Simulation summary

Formula  Symmetry  System  Functional  Result
hexagonal AsCaCdH  P6₃mc  on the lattice of CaCdPH  LDA  theoretical band gap 0.84 eV
tetragonal Ag₃AuNi₂  P4/mmm  -  WC  net moment 0.07 μB per atom
tetragonal Br₂Cl₄K₂S  I4/m  -  TPSS  theoretical band gap 1.87 eV
rhombohedral Sb₂SnTe₄  R3̄m  -0.5% uniaxial strain along [1-100]  HSE06  theoretical band gap 0.54 eV
monoclinic BiNa₂O₄Y  P2/m  at 5 GPa  HSE06  theoretical smallest direct gap 3.486 eV
InGa3P2Sb2  P3m1  +3% biaxial strain in the (0001) plane  PBEsol  volume 26.8 Å³ per atom
InGa4NAs4  R3m  -  HSE06  theoretical band gap 0.00 eV
hexagonal AgNiP  P6̄m2  -  HSE06  energy of formation 0.00 eV per atom